Calculated properties

Within ωB97M-V/SMD//B3LYP-D4, the aqueous reaction SiF₃-NHSiH₃ + F⁻ (Si–N cleavage, SiN_x cluster model) (6 further explicit waters, etchant at 1 mol/L, an alternative to the lowest path found, associative path) (remark: this method missed its lab check; ωB97M-V's Si-N barriers are far below those from measured etch rates) is found to have a Gibbs free energy barrier at 25 °C (largest rise from the reactants or any preceding minimum) of 21.5 kJ mol⁻¹.
Within LC-ωPBE-D3(BJ)/SMD//B3LYP-D4, the reaction of H₃PO₄ with SiF₃–N(CH₃)₂ (model compound for SiCN) that cleaves the Si–N linkage in aqueous solution (3 further explicit waters, etchant at 1 mol/L, associative path) (remark: this method missed its lab check; another path, with a much lower barrier, may be taken instead; rough, as its top isn't a saddle; ωB97M-V's Si-N barriers are far below those from measured etch rates) is found to have a Gibbs free energy barrier at 25 °C (largest rise from the reactants or any preceding minimum) of 71.3 kJ mol⁻¹ and a decadic logarithm of the Eyring–Polanyi rate per bond in s⁻¹ at 25 °C with etchant at 1 mol dm⁻³ of 0.3.
Within ωB97M-V/SMD//B3LYP-D4, the breaking by HF in the presence of H₃O⁺, in water, of the Si-Si bond of an edge SiH₂-Si on a ten-atom silicon cage capped with H (a (100)-face cluster model of silicon) (3 further explicit waters, etchant at 1 mol/L, its parts already together, an alternative to the lowest path found, associative path) (remark: this method missed its lab check) is found to have a Gibbs free energy barrier at 25 °C (largest rise from the reactants or any preceding minimum) of 131.3 kJ mol⁻¹.
the aqueous cleavage of the Si-O bond of Si(OH)3-OH by water (helped by F⁻) (3 further explicit waters, etchant at 1 mol/L, associative path) was studied in DLPNO-CCSD(T)/CBS//B3LYP-D4 plus ωB97M-V/SMD solvation (remark: this method missed its lab check), where its Gibbs free energy barrier at 25 °C (largest rise from the reactants or any preceding minimum) equals 90.8 kJ mol⁻¹ and its decadic logarithm of the Eyring–Polanyi rate per bond in s⁻¹ at 25 °C with etchant at 1 mol dm⁻³ equals -3.1.
Within ωB97M-V/C-PCM//B3LYP-D4, the reaction in which Br₂ in water oxidizes the indium–antimony bond of the InSb model cluster In(OH)₂(H₂O)-SbH₂ (3 further explicit waters, etchant at 1 mol/L, multistep oxidation) (remark: this method missed its lab check; the metal has fewer neighbors than in many solids, so may react far more easily than its film; the metal may hold too few waters; ωB97M-V's barriers on metals are below measured ones) is found to have a Gibbs free energy barrier at 25 °C (largest rise from the reactants or any preceding minimum) of 47.8 kJ mol⁻¹ and a decadic logarithm of the Eyring–Polanyi rate per bond in s⁻¹ at 25 °C with etchant at 1 mol dm⁻³ of 4.4.
Within ωB97M-V/SMD//B3LYP-D4, the aqueous cleavage of the Ge-H bond of Ge(SiH3)3-H (a cluster model of SiGe) by OH⁻ with N(CH3)4⁺ (3 further explicit waters, etchant at 1 mol/L, its parts already together, an alternative to the lowest path found, associative path) (remark: this method missed its lab check; rough, as a constrained structure stands in for a saddle; ωB97M-V's barriers for Ge and SiGe are far above those from measured etch rates) is found to have a Gibbs free energy barrier at 25 °C (largest rise from the reactants or any preceding minimum) of 123.1 kJ mol⁻¹.
Within PBE0-D3(BJ)/SMD//B3LYP-D4, HF₂⁻-induced rupture of the Ge–Ge bond in the model germanium cluster Ge(GeH₃)₂(OH)-GeH₃ in water with NH₄⁺ present (3 further explicit waters, etchant at 1 mol/L, its parts already together, an alternative to the lowest path found, associative path) (remark: this method missed its lab check; rough, as a constrained structure stands in for a saddle; ωB97M-V's barriers for Ge and SiGe are far above those from measured etch rates) is found to have a Gibbs free energy barrier at 25 °C (largest rise from the reactants or any preceding minimum) of 142.9 kJ mol⁻¹.
the cleavage of the Mo–O bond by aqueous HF₂⁻ in the MoO₂(OH)-OMoO₂OH cluster model of MoO₃ (1 further explicit water, etchant at 1 mol/L, a path on which the metal first binds the new group) was studied in PBE0-D3(BJ)/SMD//B3LYP-D4 (remark: this method missed its lab check; the metal has fewer neighbors than in many solids, so may react far more easily than its film; the metal may hold too few waters; with so few waters the barrier may be far off; ωB97M-V's barriers on metals are below measured ones; forms with a further bridge, which can be much lower, were left out), where its Gibbs free energy barrier at 25 °C (largest rise from the reactants or any preceding minimum) equals 26.5 kJ mol⁻¹ and its decadic logarithm of the Eyring–Polanyi rate per bond in s⁻¹ at 25 °C with etchant at 1 mol dm⁻³ equals 8.2.